crystal & case & method & interatomic distance R(Cu-N) for the bond cleaved during the reaction [angstrom] & Mayer bond order of the reaction's scissile Cu–N bond & interatomic distance R(Zn-C) for the bond cleaved during the reaction [angstrom] & Mayer bond order of the reaction's scissile Zn–C bond & Cu-C bond distance (bond that forms during the reaction) [angstrom] & MBO(Cu–C) for the bond formed during the reaction \\
\hline
intermediate of the gas-phase ligand exchange Cu(Me-amd) + Zn(C2H5)2 → Cu(C2H5) + Zn(Me-amd)(C2H5) & singlet, with both the old and the new bonds; Me-amd: N,N'-dimethylacetamidinate & ωB97X-D3(BJ) & 1.90 & 0.64 & 2.40 & 0.33 & 1.96 & 0.73 \\